Computed values

DFT-r2SCAN gives UGa3 (No. 221) a partial DOS of U 6d states at EF per eV and U atom of 0.39, a partial DOS of U 5f states at EF per eV and U atom of 0.67, a partial DOS of Ga 4s states at EF per eV and Ga atom of 0.019 and a partial DOS of Ga 4p states at EF per eV and Ga atom of 0.16.